First-principles data

The (001) facet of C2/c ferrous metasilicate clinopyroxene (7.5 Å film) was studied in GGA-PBE, where its electron affinity (EA) equals 4.74 eV.
Within r2SCAN+D3(BJ), an ultrathin sheet of tetragonal germanium disulfide (space group P42/nmc) (3 layers) is found to have an electron affinity (EA) of 4.28 eV.
Within GGA-PBEsol, the (100) facet of tetragonal Tl2CdGeTe4 (space group I-42m) (4.2 Å film) is found to have a theoretical electronic band gap of 0.46 eV.
The (100) facet of tetragonal BaAl4 (space group I4/mmm) (6.8 Å film) was studied in GGA-PBE, where its work function Φ equals 3.62 eV.
Within PBE+D3(BJ), an ultrathin sheet of hexagonal niobium diselenide (space group P63/mmc) (2 layers) is found to have a cleavage energy Ecl of 0.67 J/m^2.
Within GGA-PBEsol, the (110) facet of orthorhombic Cu2InAl3 (space group Fmm2) (6.5 Å film) (remark: doubtful) is found to have an electronic DOS in a window of about ±0.2 eV centered on the Fermi energy of 0.296 states/eV per atom.
Within GGA-PBE, the (100) surface of Ni2GeNb (space group Pmmn) (6.0 Å film) is found to have a work function Φ of 4.56 eV.
The (010) facet of orthorhombic YZrPt2 (space group Amm2) (7.0 Å film) was studied in PW91, where its work function Φ equals 3.02 eV.
Within PET-OMat-S (machine-learned potential), trigonal GeSi4C (space group P3m1) is found to have a lowest Γ-point phonon frequency excluding acoustic modes (imaginary reported as negative) of 85.56 cm^-1.
The (0001) surface of Co3Si (space group P63/mmc) (3.9 Å film) was studied in GGA-PBEsol, where its specific surface energy equals 2.15 J/m^2.
Within GGA-PBEsol, cubic Co3Ag (space group Pm-3m) is found to have an electronic DOS in a window of about ±0.4 eV centered on the Fermi energy of 1.153 states/eV per atom, a degree of spin polarisation around EF of -75.66 %, a maximum phonon frequency at Γ (simulation cell) of 261.2 cm^-1, a largest local magnetic moment (spin contribution) of 1.744 Bohr magnetons, a shear modulus (VRH average) of 86.92 GPa and an E_VRH of 226.1 GPa.
The (100) facet of tetragonal V2Al5 (space group P4/mbm) (13.4 Å film) was studied in GGA-PBE, where its work function Φ equals 4.16 eV.